First-principles data

HISS predicts that the (10-10) surface of Ni5Al in P-62m (3.7 Å film) has a density of states within about 0.2 eV of the Fermi energy of 0.217 states/eV per atom, a spin polarization near E_F of -0.12 % and a largest local spin magnetic moment μ_spin of 0.889 μ_B.
rev-vdW-DF2 gives BaBi3 in Pm-3m a density of states within about 0.2 eV of the Fermi energy of 0.599 states/eV per atom.
PBEsol gives the (110) facet of Ti4Fe5Al in P4/mmm (film 8.2 angstroms in thickness) a density of states within about 0.2 eV of the Fermi energy of 0.935 states/eV per atom, a spin polarization near E_F of -42.15 % and a largest local spin magnetic moment μ_spin of 1.486 μ_B.
HSE06 predicts that the (110) surface of Rh3Co7 in Amm2 (3.9 Å film) has a density of states within about 0.2 eV of the Fermi energy of 0.261 states/eV per atom, a spin polarization near E_F of 13.35 % and a largest local spin magnetic moment μ_spin of 2.352 μ_B.
HSE12s gives the (010) facet of TiAlNb2C4 in C2/m (film 4.6 angstroms in thickness) a density of states within about 0.2 eV of the Fermi energy of 0.341 states/eV per atom.
r2SCAN predicts that the (110) surface of Cu4Zn5 in I4/mmm (11.2 Å film) (remark: doubtful) has a density of states within about 0.2 eV of the Fermi energy of 0.240 states/eV per atom.
PBEsol predicts that the (0001) facet of VAu3 in P63/mmc (film 9.2 angstroms in thickness) (remark: not the ground state) has a density of states within about 0.2 eV of the Fermi energy of 1.119 states/eV per atom, a spin polarization near E_F of 65.21 % and a largest local spin magnetic moment μ_spin of 2.390 μ_B.
r2SCAN predicts that the (10-10) facet of Ti5Ta in P-62m (film 8.7 angstroms in thickness) (remark: doubtful: the cells may differ in a second way, such as a distortion that only some of them made, so their differences needn't come from the stated change) has a density of states within about 0.2 eV of the Fermi energy of 1.560 states/eV per atom.